iron(II) diphosphate in P-1 was studied in r2SCAN+U, where its nearest neighbours (P–O) equals 1.52 Å and its nearest neighbours (Fe–O) equals 2.01 Å.
high-pressure cubic palladium difluoride was studied in r²SCAN, where its nearest neighbours (Pd–F) equals 2.18 Å.
PdCrO2 in R-3m was studied in r2SCAN+U, where its nearest neighbours (Cr–O) equals 1.97 Å and its nearest neighbours (Pd–O) equals 2.01 Å.
Ca2Co in C2/m was studied in r2SCAN+rVV10, where its nearest neighbours (Co–Co) equals 2.24 Å and its nearest neighbours (Ca–Co) equals 2.89 Å.
Ac3NbO6Cl3 in P21/m was studied in r²SCAN, where its nearest neighbours (Nb–O) equals 1.97 Å, its nearest neighbours (Ac–O) equals 2.51 Å and its nearest neighbours (Ac–Cl) equals 3.01 Å.
Within r2SCAN+rVV10, Nb3SICl6 in P3m1 is found to have a nearest neighbours (Nb–S) of 2.40 Å, a nearest neighbours (Nb–Cl) of 2.41 Å and a nearest neighbours (Nb–I) of 2.95 Å.
InSnF3 in Cmc21 was studied in r2SCAN+rVV10, where its nearest neighbours (Sn–F) equals 2.11 Å and its nearest neighbours (In–F) equals 2.40 Å.
Ba2WO5 in Pnma was studied in r²SCAN, where its nearest neighbours (W–O) equals 1.83 Å and its nearest neighbours (Ba–O) equals 2.62 Å.
Within r²SCAN, 6H-perovskite Ba3LaRu2O9 is found to have a nearest neighbours (Ru–O) of 1.92 Å, a nearest neighbours (La–O) of 2.34 Å and a nearest neighbours (Ba–O) of 2.77 Å.
Within r²SCAN, SrBi2O6 in P63/mcm is found to have a nearest neighbours (Bi–O) of 2.11 Å and a nearest neighbours (Sr–O) of 2.58 Å.
Within r²SCAN, CuV6O15 in P-1 is found to have a nearest neighbours (V–O) of 1.57 Å and a nearest neighbours (Cu–O) of 1.85 Å.
BaCoGa in P21/m was studied in r2SCAN+rVV10, where its nearest neighbours (Co–Co) equals 2.32 Å, its nearest neighbours (Co–Ga) equals 2.41 Å and its nearest neighbours (Ba–Co) equals 3.01 Å.